Calculated properties

Task: estimate the r²SCAN ΔSCF result for an In atom (neighbours O at 2.11, 2.13, 2.19, 2.41 and 2.41 Å; H at 1.92 Å; nearest metal Ga at 2.97 Å; 1.92 Å from the defect) at an O vacancy holding two H (charge 0; as two H on metals; the missing O was bonded to 2 In and 2 Zn; nearest metals Zn at 2.1 Å, In at 2.2 Å, Zn at 2.6 Å, In at 3.2 Å and Ga at 3.4 Å) in amorphous InGaZnO4 of low density (5.24 g/cm³) (remark: not checked against measurements; a learned potential made the glass; includes a lasting rearrangement of the glass).
Answer: core-level In 3d binding-energy shift (relative to its element's mean in the defect-free film) 0.52 eV

Task: estimate the RPBE//rev-vdW-DF2 result for splitting of chemisorbed SiCl2CH3 into adsorbed SiClCH3 and a chlorine adatom on Si-terminated MoSi2(112) with the tetragonal structure (remark: no saddle, as the path falls straight to the products).
Answer: energy of the proposed path's top above the adsorbed reactant 0.76 eV

Task: estimate the r²SCAN+rVV10 result for the 6-cation-layer brookite TiO2(100) slab in vacuum (hkl in the 9.2 × 5.4 × 5.1 Å cell setting, 4 H2O/28 Å² adsorbed on each face) (remark: not checked against measurements).
Answer: mean bond length of O bound to 2 cations (at the surface) 1.89 Å, mean Bader charge of O bound to 2 cations (at the surface) -1.17 e, mean bond length of O bound to 3 cations (at the surface) 1.93 Å, mean Bader charge of O bound to 3 cations (at the surface) -1.16 e, mean Bader charge of H2O bound to no cations (at the surface) 0.00 e and mean bond length of H2O bound to 1 cation (at the surface) 2.11 Å

Q: What does HSE06 on r²SCAN+rVV10 geometries give for antipolar orthorhombic (Pbca) HfO2 with Sr on 6.25% of the cation sites and compensating vacancies on 3.12% of the O sites (stress-free, one quasi-random Hf30Sr2O62 cell) (remark: not checked against measurements)?
A: The calculated band gap (counting any defect levels) is 5.79 eV.

Task: estimate the r²SCAN result for Cu substituting for Sc at the coincidence interface of Al3Sc(111) with N-terminated TiN(111) (one solute atom per 0.87 nm², matched at 1:4 surface cells, rotated by 0°, TiN strained by -3.4% and -3.4%) (remark: not checked against measurements; an idealized interface, with no sites tried inside the TiN).
Answer: segregation energy from a substitutional site in bulk Al3Sc (negative if bound) (most stable site) -0.47 eV

Task: estimate the PBEsol on r²SCAN geometries result for the mean line of the regular O atoms 3 to 5.5 Å from the metal in the orthorhombic Hf0.5Zr0.5O2 in a stack of orthorhombic Hf0.5Zr0.5O2 between TiN(111) electrodes (remark: one small model of the interface).
Answer: standard deviation over atoms of the initial-state O 1s shift 0.22 eV

Task: estimate the LAK on r²SCAN geometries result for an O atom (bonded to 2 In and 2 Zn; 2.68 Å from the defect) at an O vacancy (charge +2; the missing O was bonded to 2 In and 1 Ga; nearest metals In at 2.3 Å, In at 2.3 Å, Ga at 2.4 Å, Zn at 2.6 Å and Zn at 3.4 Å) in amorphous In-Ga-Zn oxide (In:Ga:Zn = 4:2:3) (remark: such values missed their lab check; a learned potential made the glass; the sign means little, as η is near 1).
Answer: quadrupole coupling C_Q of ¹⁷O -2.72 MHz

Task: estimate the r²SCAN+rVV10//rev-vdW-DF2 result for the reaction CNH* → CN* + H* on Si-terminated Mo3Si(110) (remark: not checked against measurements).
Answer: reaction energy (each species adsorbed separately) 0.32 eV

Task: estimate the HSE06 on r²SCAN+rVV10 geometries result for the 180° domain wall on the (21-30) plane in wurtzite Al0.667Ga0.333N (IDB* wall with one kink per 2.5 unit cells, moving by kink propagation, one random alloy configuration with 216 sites) (remark: not checked against measurements).
Answer: wall energy 324 mJ/m²

Q: What does harmonic transition-state theory on rev-vdW-DF2 give for the reaction H2* → 2 H* on Ir(111) precovered with 3.1 acac per nm² (1.61 nm² cell, acac: acetylacetonate) (remark: this method missed its lab check on clean surfaces' barriers; the layer has a lower arrangement that the search missed; the search may have missed a lower arrangement of the layer; no saddle, as the path falls straight to the products)?
A: The log10 of the reaction probability per collision from the gas (300 °C, if the layer doesn't block it) is -1.1.

Q: What does HSE06 (partly with r²SCAN force constants) + T-matrix and Boltzmann transport give for a Zn-on-Al substitution in alpha-Al2O3 (charge state -1, free-carrier scattering neglected, defect concentration 1 × 10²⁰ cm⁻³) (remark: the same calculation in r2SCAN missed its lab check on dopants that give free carriers; the defect's scattering is probably a little low)?
A: The lattice thermal conductivity at 300 K (perpendicular to c) is 29.8 W/(m K) and the lattice thermal conductivity at 300 K (along c) is 31.0 W/(m K).

Q: What does rev-vdW-DF2//r²SCAN+rVV10 give for the reaction BCl3(g) → BCl2* + Cl* (dissociative adsorption) at the two atoms of one dimer (bare Si and bare Si) on otherwise passivated Si(001)-(2×1):Cl surface (2.36 nm² surface cell) (remark: not checked against measurements)?
A: The adsorption energy before reaction (negative if bound) is -0.32 eV and the reaction energy (from the separated reactants to the product) is -2.08 eV.

Q: What does r²SCAN+rVV10 give for silicon atom replacing molybdenum in a free-standing 2H-MoTe2 monolayer (remark: not checked against measurements)?
A: The formation energy when neutral (from diamond-structure Si and bcc Mo) is 2.92 eV.

Q: What does PBE0-D3(BJ) give for the gas-phase reaction AlMe2(OPh) → AlMe2 + OPh?
A: The Al-O distance to the leaving ligand in the reactant is 1.712 Å, the total Wiberg-Mayer bond order to the leaving ligand is 0.74, the relaxed force constant of the bond that breaks is 353 N/m, the Bader charge on the leaving ligand in the reactant is -0.86 e and the electronic dissociation energy to unrelaxed fragments is 442 kJ/mol.

Task: estimate the RPBE//rev-vdW-DF2 result for an adlayer of AlF on Al-terminated γ-TiAl(110) (1.37 nm² cell) (remark: not checked against measurements; lies above a mixture of thinner and denser layers in rev-vdW-DF2).
Answer: mean adsorption energy per adsorbate (negative if bound) (6.6 per nm²) -1.73 eV

Task: estimate the HSE06 on r²SCAN geometries result for Mo-doped SnO2 (P42/mnm, 4.17% of Sn sites substituted, 1.1×10²¹ cm⁻³) (periodically doped with neutral impurities, r2SCAN cell parameters from before doping, excluding SOC) (remark: not checked against measurements; one dopant per cell can't show mixed charge states).
Answer: number of free carriers per dopant in the host's bands 0.00